Calculated properties

NbMo2 (P-3m1); PET-OMAD-S (machine-learned potential); formation enthalpy: -0.07 eV/atom
(001) ZrTi4N5 surface (Immm), slab thickness = 15.2 Å; optB88-vdW (remark: doubtful: it includes the strain energy of another functional's geometry); E_surf: 2.96 J/m^2
Al4As2PSb (Cm); PET-OMat-S (machine-learned potential); K_0: 64 GPa
AlBN2, (11-20) film, about 8 Å thick ({110} on the underlying cubic axes), with As for the outermost Al; GGA-PBEsol; E_vac − E_CBM: 3.35 eV
Na2TaNbO6 (R3), neutral native Ta interstitial, 40-atom host supercell; AM05; M_tot per cell: 1 μB; maximum local spin moment: 0.583 μB
(110) RuCoSi2 surface (P4/mmm), slab thickness = 6.2 Å; GGA-PBE; E_surf: 1.16 J/m^2
(11-20) Au2CdHfSn2 surface (R3m), slab thickness = 4.6 Å; PET-OMAD-S (machine-learned potential); E_surf: 1.04 J/m^2
Ta2NbN3 (P-6), Pb-for-Ta substitution (3-fold site), 1-in-12 replacement; DFT-LDA; DOS near E_F (about ±0.4 eV): 0.161 states/eV per atom